{"formula": "Mo", "sg": "Im-3m", "case": "Ta-C pair (Ta on Mo's site and interstitial C), 108-site supercell, 2.22 Å apart, sharing 4 host neighbours, C beside 5 Mo", "xc": "r2SCAN", "relaxation volume change ΔV_rel on pairing [Å3]": 0.0, "largest shift in position of any host atom [angstrom]": 0.37, "q_Bader(Ta) [e]": 0.82, "minimum Ta-Mo distance [angstrom]": 2.77, "off-center displacement of Ta [angstrom]": 0.05, "q_Bader(C) [e]": -1.55}
{"formula": "Cu", "sg": "Fm3̄m", "case": "Ta-P complex formed by replacing two Cu atoms with one Ta and one P, 108-site supercell, 2.52 Å apart, on lattice sites 2.53 Å apart, sharing 4 host neighbours", "xc": "r2SCAN", "relaxation volume change ΔV_rel on pairing [Å3]": 0.3, "largest shift in position of any host atom [angstrom]": 0.14, "q_Bader(Ta) [e]": 1.20, "minimum Ta-Cu distance [angstrom]": 2.59, "off-center displacement of Ta [angstrom]": 0.12, "q_Bader(P) [e]": -0.66}